First-principles data

| Compound | Space group | Theory | ħω_p [eV] | Root-mean-square Fermi velocity [×10⁵ m/s] | Interconnect figure of merit ρλ [×10⁻¹⁶ Ω m²] | Minimum plasma frequency [eV] | Largest principal plasma frequency [eV] | Figure of merit ρλ along the optimal transport axis [×10⁻¹⁶ Ω m²] |
|---|---|---|---|---|---|---|---|---|
| YRh2Ge | P63/mmc | r2SCAN | 3.02 | 4.53 | 27.2 | 1.59 | 4.71 | 12.3 |
| HfTi5C6 | C2/m | r2SCAN | 3.67 | 6.57 | 25.1 | 3.62 | 3.75 | 24.1 |
| Fe3AuO | Cmcm | r2SCAN | 4.05 | 4.74 | 17.5 | 3.03 | 4.97 | 13.6 |
| YInSn | P3m1 | r2SCAN | 1.79 | 6.08 | 103 | 1.74 | 1.81 | 100 |
| BaCu2AlSe4 | I222 | r2SCAN+rVV10 | 1.70 | 2.32 | 43.7 | 1.51 | 1.89 | 38.6 |
| U3Co4Ge7 | I4/mmm | r2SCAN | 2.73 | 2.61 | 19.1 | 1.55 | 3.16 | 14.7 |
| Ti4MoCo5 | P4/mmm | r2SCAN | 3.71 | 3.56 | 13.7 | 2.87 | 4.07 | 11.5 |
| Mg6IrPd2 | P-3m1 | r2SCAN | 5.26 | 7.39 | 13.9 | 5.01 | 5.38 | 13.5 |
| Pd2Pt7GaSb2 | Cmmm | r2SCAN | 3.54 | 3.26 | 15.3 | 2.47 | 4.18 | 12.1 |
| LaY2P | R-3m | r2SCAN+rVV10 | 1.96 | 1.91 | 27.5 | 1.52 | 2.15 | 24.0 |
| Sc6BiP2Se3 | C2/m | r2SCAN | 2.73 | 4.05 | 28.7 | 1.97 | 3.36 | 19.5 |
| HfCuAl | Amm2 | r2SCAN | 2.93 | 3.08 | 19.2 | 2.89 | 3.00 | 18.4 |
| IrZn2 | Cmcm | r2SCAN | 5.22 | 8.34 | 15.5 | 4.09 | 6.90 | 9.36 |
| GdLuCu2Ge2 | P3m1 | r2SCAN | 2.08 | 4.55 | 55.4 | 0.90 | 2.47 | 39.7 |
| Sc2Co5CuB2 | P4/mbm | r2SCAN | 2.55 | 2.45 | 19.9 | 1.80 | 3.61 | 10.3 |
| Pd12SiBi3 | P4/mmm | r2SCAN | 3.48 | 3.18 | 15.2 | 3.04 | 3.68 | 13.6 |
| WPt4Cu | C2/m | r2SCAN | 5.94 | 6.19 | 9.12 | 4.02 | 7.98 | 5.25 |
| BaAuGa2Sn | Imm2 | r2SCAN | 4.28 | 6.97 | 20.1 | 3.54 | 5.18 | 13.8 |
| Nb6Cr5Fe | Immm | r2SCAN | 5.33 | 4.78 | 9.32 | 5.04 | 5.84 | 7.70 |
| MgRh2Zn2Ga2 | R-3m | r2SCAN | 5.50 | 6.37 | 11.3 | 3.99 | 6.12 | 9.78 |
| Sc6GaP2S3 | C2/m | r2SCAN | 3.29 | 5.28 | 24.9 | 3.04 | 3.47 | 22.2 |
| Ca2CuAuAs2 | P-6m2 | r2SCAN | 0.66 | 4.82 | 629 | 0.23 | 0.79 | 459 |
| U2Co3Si | P6_3/mmc | r2SCAN | 2.92 | 2.41 | 16.3 | 2.25 | 3.94 | 10.9 |
| Sc2Rh3Ga2 | C2/m | r2SCAN | 3.63 | 4.65 | 18.2 | 3.25 | 4.11 | 14.0 |
| Ca2Cu3Al2 | C2/m | r2SCAN | 4.40 | 5.76 | 16.0 | 2.73 | 5.70 | 10.7 |
| Ca2AuGa3 | Fmmm | r2SCAN | 4.84 | 6.95 | 15.8 | 4.16 | 5.94 | 10.2 |
| Ti3Nb3Ge4 | Amm2 | r2SCAN | 2.83 | 3.63 | 24.6 | 2.65 | 3.00 | 20.9 |
| CaMgAu2 | R-3m | r2SCAN | 6.29 | 8.88 | 11.7 | 4.75 | 6.93 | 9.97 |
| CoIr2 | Cm | r2SCAN | 5.27 | 4.12 | 8.13 | 4.35 | 6.47 | 6.06 |
| ScPdGa2 | Pnma | r2SCAN | 3.68 | 5.04 | 18.7 | 2.76 | 4.94 | 10.2 |
| Ba3Ga2 | C2/c | r2SCAN | 1.51 | 2.49 | 58.6 | 1.33 | 1.82 | 43.6 |
| Pd5GaSe | P4/mmm | r2SCAN | 3.28 | 3.36 | 17.5 | 3.27 | 3.28 | 17.1 |